Computed values

AlIn2Sc2N5 (Imm2), (010)-oriented surface, film thickness 4.5 Å; PBEsol; ionization potential 4.3 eV
Fe2MoB4 (Immm), (001)-oriented surface, film thickness 12.5 Å; r2SCAN; magnetic moment 0.4 μ_B/atom
VKSe2 (C2/c), (001)-oriented surface, film thickness 7.8 Å; SevenNet-l3i5 (machine-learned potential); surface formation energy 0.4 J/m²
rhombohedral molybdenum diboride, neutral B vacancy (site 1 of 2), 24-atom supercell; PBE; density of states within about 0.4 eV of the Fermi energy 0.360 states/eV per atom
SnSi2CGe2 (P3m1); SevenNet-0 (machine-learned potential); arithmetic mean of the Voigt and Reuss shear moduli 24.58 GPa; Young's modulus E in the Hill approximation 65.69 GPa; stiffness matrix element C11 87.68 GPa; stiffness matrix element C12 46.95 GPa; stiffness matrix element C13 53.65 GPa; stiffness matrix element C33 133.8 GPa
Sc2PBr3 (P4/mmm), neutral Br vacancy (4-fold site), 24 atoms per supercell, pure elements as reference; MACE-MPA-0 (machine-learned potential); formation enthalpy 2.9 eV
Sn4Ni3 (C2/m), (001)-oriented surface, film thickness 15.0 Å; PET-OMat-S (machine-learned potential); surface formation energy 0.8 J/m²
B2 RhAl (Pm-3m), substitutional Mo impurity at the Al site, 12.5% Mo doping; WC (remark: doubtful: the run may have ended in a false, metastable or unconverged electronic or spin state); density of states within about 0.4 eV of the Fermi energy 0.724 states/eV per atom; total spin moment ms of the cell 0.001 Bohr magnetons; maximum spin magnetic moment on a single atom 0.001 Bohr magnetons
Co5Ir (Cmmm), (010)-oriented surface, film thickness 21.0 Å; PBEsol; surface formation energy 3.0 J/m²
α-SnO (P4/nmm); LDA; E_f -1.5 eV atom⁻¹ [measured: formation enthalpy = -280.7 kJ/mol (298 K)]
WTaSi4, (010) surface slab, t_film ≈ 8 Å, surface ∥ parent {001}_tet; PBE; computed electronic band gap 0.0 eV
TiZrN2Cl2 (Pmm2), two-dimensional structure, 2L; PBE+D3(BJ); computed electronic band gap 0.5 eV